1. β-gallia, +2% uniaxial strain along [010], other dimensions held: HSE06@PBE calculated E_gap 3.45 eV [expt.: unstrained Ga2O3 (β, C2/m): band gap = 4.7 eV]
2. PdPtMn2 (F-43m): AM05 (remark: not the ground state) calculated E_gap 0.00 eV
3. Mn₂LuCsO₆ (P6̄m2): SCAN calculated E_gap 0.55 eV
4. LuAlO3 (R-3): HSE03 calculated E_gap 6.46 eV